## Ca<sub>2</sub>ZnMoO<sub>6</sub> in P2<sub>1</sub>/c
DFT-r2SCAN results
electric field gradient V<sub>zz</sub> at Ca: -2.12 ×10²¹ V/m²
asymmetry parameter of the electric field gradient at Ca: 0.24
absolute value of the nuclear quadrupole coupling constant of calcium: 2.09 MHz
frequency of the uppermost Ca NQR line: 0.446 MHz
electric field gradient V<sub>zz</sub> at Zn: -1.32 ×10²¹ V/m²
asymmetry parameter of the electric field gradient at Zn: 0.28